Q: What does PET-OMat-S (machine-learned potential) give for Mn2NbTa (space group P4/mmm) (remark: without LO-TO splitting)?
A: The highest Γ-point phonon frequency is 279 1/cm.